N_Al in RhAl(110) (top surface layer, Al/Rh-terminated) (N displaced from the lattice site after relaxation) was studied in rev-vdW-DF2 (remark: this method missed its lab check on pure metals; metastable, as the impurity lies lower away from the site), where its E_subst for N replacing Al, with μ(N) = E(NH₃, gas) − (3/2)E(H₂, gas) and μ(Al) = E(solid Al) per atom equals 4.47 eV and its segregation energy ΔE_seg referenced to a like site 4.3 Å beneath the surface (negative values favour this site) equals -1.21 eV.

Within BEEF-vdW on rescaled rev-vdW-DF2 geometries, the IrSi(011) slab with one Hf atom substituted at the Ir site 0.6 Å below its Si-terminated surface (hafnium atom shifts off its nominal site on relaxing, crystal axes b < a < c) (remark: the same calculation in rev-vdW-DF2 missed its lab check on pure metals) is found to have a substitution energy of Hf for Ir relative to bulk Hf and bulk Ir of 0.41 eV.

Within rev-vdW-DF2, F substituting for one Sc atom in the outermost atomic layer of Sc-terminated ScSi(010) (axes c < a < b, F relaxes off the site) (remark: this method missed its lab check on pure metals; run without spin, though it may be magnetic; metastable, as the impurity lies over 1 eV lower away from the site) is found to have a substitution energy ΔE_sub (F source: HF gas minus 0.5 H₂, Sc sink: solid Sc) of 2.37 eV and a segregation energy ΔE_seg referenced to a like site 4.8 Å beneath the surface (negative values favour this site) of 0.00 eV.

one Sn atom filling a single Ti vacancy 1.0 Å beneath the Si-terminated (111) facet of TiSi₂ (C54) (unit cell with a < b < c, Sn leaves the site during geometry optimization) was studied in rev-vdW-DF2 (remark: this method missed its lab check on pure metals; the clean surface is partly reconstructed), where its Sn-for-Ti substitution energy vs. α-Sn(s) and Ti(s) equals 1.96 eV and its segregation energy ΔE_seg referenced to a like site 4.7 Å beneath the surface (negative values favour this site) equals -2.62 eV.

Within BEEF-vdW on rescaled rev-vdW-DF2 geometries, B_Si in PtSi(011) (Si termination, depth 5.1 Å) (lattice parameters b < a < c) (remark: the same calculation in rev-vdW-DF2 missed its lab check on pure metals) is found to have an E_subst for B replacing Si, with μ(B) = E(BH₃, gas) − (3/2)E(H₂, gas) and μ(Si) = E(solid Si) per atom of 0.49 eV.

Sn in place of one Nb atom 0.7 Å below the Si-terminated NbSi2(10-12) surface (Sn relaxes off the site) was studied in RPBE on rescaled rev-vdW-DF2 geometries (remark: the same calculation in rev-vdW-DF2 missed its lab check on pure metals), where its Sn-for-Nb substitution energy vs. α-Sn(s) and Nb(s) equals 1.55 eV and its segregation energy ΔE_seg referenced to a like site 4.1 Å beneath the surface (negative values favour this site) equals -3.05 eV.

the TaSi₂(101̄2) slab with one Mo atom substituted at the Ta site 0.8 Å below its Si-terminated surface was studied in rev-vdW-DF2 (remark: this method missed its lab check on pure metals), where its substitution energy of Mo for Ta relative to bulk Mo and bulk Ta equals -0.06 eV and its segregation energy ΔE_seg referenced to a like site 4.2 Å beneath the surface (negative values favour this site) equals -0.24 eV.

Pd in place of one Si atom 2.5 Å below the Si-terminated tetragonal MoSi2(112) surface was studied in BEEF-vdW on rescaled rev-vdW-DF2 geometries (remark: the same calculation in rev-vdW-DF2 missed its lab check on pure metals), where its substitution energy of Pd for Si relative to bulk Pd and bulk Si equals 1.87 eV and its segregation energy ΔE_seg referenced to a like site 4.4 Å beneath the surface (negative values favour this site) equals -0.48 eV.

a single manganese atom substituted into the ruthenium lattice 2.1 Å beneath the (0001) face was studied in rev-vdW-DF2 (remark: this method missed its lab check on pure metals), where its energy of substituting a free manganese atom for ruthenium, with the removed atom going to solid ruthenium equals -4.09 eV and its segregation energy ΔE_seg referenced to a like site 4.2 Å beneath the surface (negative values favour this site) equals -0.24 eV.

Within r2SCAN+rVV10 on rescaled rev-vdW-DF2 geometries, a single Cu-for-Ir substitution 4.4 Å under the mixed Al–Ir termination of IrAl(110) (remark: the same calculation in rev-vdW-DF2 missed its lab check on pure metals) is found to have a substitution energy of Cu for Ir relative to bulk Cu and bulk Ir of 1.68 eV.

Within rev-vdW-DF2, C_Si in CoSi₂(111) (Si termination, depth 1.5 Å) (remark: this method missed its lab check on pure metals; the thin clean slab is slightly more stable with its upper planes slid; a whole plane shifted sideways, so it may depend on the slab's size) is found to have a ΔE_sub for C replacing Si, with μ(C) = E(CH₄, gas) − 2 E(H₂, gas) and μ(Si) = E(solid Si) per atom of 3.98 eV.

Within RPBE on rescaled rev-vdW-DF2 geometries, Br in place of one Cu atom 2.5 Å below the Cu(110) surface (remark: the same calculation in rev-vdW-DF2 missed its lab check on pure metals) is found to have a substitution energy ΔE_sub (Br source: HBr gas minus 0.5 H₂, Cu sink: solid Cu) of 2.57 eV and a segregation energy ΔE_seg referenced to a like site 3.7 Å beneath the surface (negative values favour this site) of -0.07 eV.

Within rev-vdW-DF2, substitutional Mo at the Al site 5.5 Å below the Al-terminated γ-TiAl(110) surface (indices given with respect to the four-atom unit cell) (remark: this method missed its lab check on pure metals) is found to have a substitution energy of Mo for Al relative to bulk Mo and bulk Al of 0.69 eV.

Within RPBE on rescaled rev-vdW-DF2 geometries, the (100) face of rhodium with one platinum atom incorporated substitutionally in its first atomic layer (remark: the same calculation in rev-vdW-DF2 missed its lab check on pure metals) is found to have a substitution energy of Pt for Rh relative to bulk Pt and bulk Rh of -0.39 eV and a segregation energy ΔE_seg referenced to a like site 3.7 Å beneath the surface (negative values favour this site) of -0.31 eV.

a single molybdenum atom substituted into the tantalum lattice 2.2 Å beneath the (110) face was studied in r2SCAN+rVV10 on rescaled rev-vdW-DF2 geometries (remark: the same calculation in rev-vdW-DF2 missed its lab check on pure metals), where its substitution energy of Mo for Ta relative to bulk Mo and bulk Ta equals -0.34 eV and its segregation energy ΔE_seg referenced to a like site 4.6 Å beneath the surface (negative values favour this site) equals 0.06 eV.

substitutional Pt at a lattice site 2.2 Å below the stepped Ir(211) surface was studied in BEEF-vdW on rescaled rev-vdW-DF2 geometries (remark: the same calculation in rev-vdW-DF2 missed its lab check on pure metals), where its substitution energy of Pt for Ir relative to bulk Pt and bulk Ir equals 0.22 eV and its segregation energy ΔE_seg referenced to a like site 4.6 Å beneath the surface (negative values favour this site) equals -0.07 eV.

Pt in place of one Mo atom 4.0 Å below the stepped Mo(321) surface was studied in RPBE on rescaled rev-vdW-DF2 geometries (remark: the same calculation in rev-vdW-DF2 missed its lab check on pure metals), where its substitution energy of Pt for Mo relative to bulk Pt and bulk Mo equals 0.30 eV.

a single Cl-for-Co substitution 4.1 Å under the mixed Al–Co termination of CoAl(110) was studied in BEEF-vdW on rescaled rev-vdW-DF2 geometries (remark: the same calculation in rev-vdW-DF2 missed its lab check on pure metals), where its substitution energy with Cl referenced to HCl(g) − ½ H₂(g) and Co to ferromagnetic bulk Co equals 5.19 eV.

O in place of one Al atom in the top plane of the Al(111) surface (O relaxes off the site) was studied in BEEF-vdW on rescaled rev-vdW-DF2 geometries (remark: the same calculation in rev-vdW-DF2 missed its lab check on pure metals; metastable, as the impurity lies lower away from the site), where its substitution energy of O for Al (O referenced to gas-phase H₂O minus H₂, Al to solid Al) equals -0.89 eV and its segregation energy ΔE_seg referenced to a like site 4.7 Å beneath the surface (negative values favour this site) equals -0.50 eV.

a single Sn-for-W substitution 3.1 Å under the terminating Si plane of tetragonal WSi₂(112) was studied in rev-vdW-DF2 (remark: this method missed its lab check on pure metals; metastable, as a structure with a displaced host atom lies lower), where its Sn-for-W substitution energy vs. α-Sn(s) and W(s) equals 3.67 eV and its segregation energy ΔE_seg referenced to a like site 5.1 Å beneath the surface (negative values favour this site) equals -0.75 eV.

Within RPBE on rescaled rev-vdW-DF2 geometries, one tantalum atom incorporated on the aluminum sublattice of NiAl at 2.1 Å below the Al/Ni-terminated (110) face (remark: the same calculation in rev-vdW-DF2 missed its lab check on pure metals) is found to have a substitution energy of Ta for Al relative to bulk Ta and bulk Al of 0.96 eV and a segregation energy ΔE_seg referenced to a like site 4.2 Å beneath the surface (negative values favour this site) of -0.32 eV.

Pt substituting for one Al atom at a depth of 4.7 Å in Al-terminated θ-CuAl₂(001) was studied in r2SCAN+rVV10 on rescaled rev-vdW-DF2 geometries (remark: the same calculation in rev-vdW-DF2 missed its lab check on pure metals), where its substitution energy of Pt for Al relative to bulk Pt and bulk Al equals -1.09 eV.

Ge in place of one N atom 2.4 Å below the N-terminated ε-TaN(10-11) surface was studied in BEEF-vdW on rescaled rev-vdW-DF2 geometries (remark: the same calculation in rev-vdW-DF2 missed its lab check on pure metals), where its substitution energy (Ge taken from solid Ge, N returned to gaseous NH3 minus 3/2 H2) equals 5.79 eV and its segregation energy ΔE_seg referenced to a like site 4.8 Å beneath the surface (negative values favour this site) equals -0.40 eV.

N in place of one Ru atom 4.3 Å below the Al-terminated RuAl(100) surface (N relaxes off the site) was studied in BEEF-vdW on rescaled rev-vdW-DF2 geometries (remark: the same calculation in rev-vdW-DF2 missed its lab check on pure metals), where its E_subst for N replacing Ru, with μ(N) = E(NH₃, gas) − (3/2)E(H₂, gas) and μ(Ru) = E(solid Ru) per atom equals 3.22 eV.

a single germanium atom substituted into the palladium lattice 1.9 Å beneath the (100) face was studied in r2SCAN+rVV10 on rescaled rev-vdW-DF2 geometries (remark: the same calculation in rev-vdW-DF2 missed its lab check on pure metals), where its substitution energy of Ge for Pd relative to bulk Ge and bulk Pd equals -1.84 eV and its segregation energy ΔE_seg referenced to a like site 3.9 Å beneath the surface (negative values favour this site) equals -0.04 eV.

Within RPBE on rescaled rev-vdW-DF2 geometries, one hafnium atom incorporated on the nickel sublattice of NiSi at 0.3 Å below the Ni/Si-terminated (111) face (hafnium atom shifts off its nominal site on relaxing, crystal axes b < a < c) (remark: the same calculation in rev-vdW-DF2 missed its lab check on pure metals) is found to have a substitution energy ΔE_sub (Hf source: solid Hf, Ni sink: bulk ferromagnetic Ni) of 0.30 eV.

Within DFT (r2SCAN), Al on Zr's site in amorphous Ni50Zr50 (mean over sites) (remark: not checked against measurements; a learned potential made the glass; only 2 sites gave a value) is found to have a substitutional defect formation energy (bulk Al and bulk Zr reservoirs) of -0.71 eV.

the Mo₃Si(110) slab with one Ge atom substituted at the Mo site 0.6 Å below its Si-terminated surface was studied in BEEF-vdW on rescaled rev-vdW-DF2 geometries (remark: the same calculation in rev-vdW-DF2 missed its lab check on pure metals), where its substitution energy of Ge for Mo relative to bulk Ge and bulk Mo equals 1.04 eV and its segregation energy ΔE_seg referenced to a like site 4.1 Å beneath the surface (negative values favour this site) equals -0.69 eV.

substitutional molybdenum on an titanium site in a-Ru₅₀Ti₅₀ (mean of the per-site values) was studied in DFT (r2SCAN) (remark: not checked against measurements; a learned potential made the glass; only 1 site gave a value), where its substitutional defect formation energy (bulk Mo and bulk Ti reservoirs) equals 1.17 eV.

substitutional germanium on an titanium site in a-Ti₄₂C₁₇N₄₁ (mean of the per-site values) was studied in RPBE on r2SCAN geometries (remark: not checked against measurements; a learned potential made the glass), where its substitutional defect formation energy (bulk Ge and bulk Ti reservoirs) equals 4.38 eV.

Within DFT (r2SCAN), substitutional rhodium on an tantalum site in a-Ta₃₉Al₁₄N₄₇ (mean of the per-site values) (remark: not checked against measurements; a learned potential made the glass) is found to have a substitutional defect formation energy (bulk Rh and bulk Ta reservoirs) of 1.40 eV.

Sn in place of one Ru atom 0.2 Å below the Ru/Si-terminated CsCl-type RuSi(110) surface (Sn relaxes off the site) was studied in BEEF-vdW on rescaled rev-vdW-DF2 geometries (remark: the same calculation in rev-vdW-DF2 missed its lab check on pure metals), where its Sn-for-Ru substitution energy vs. α-Sn(s) and Ru(s) equals 1.37 eV and its segregation energy ΔE_seg referenced to a like site 4.2 Å beneath the surface (negative values favour this site) equals -3.57 eV.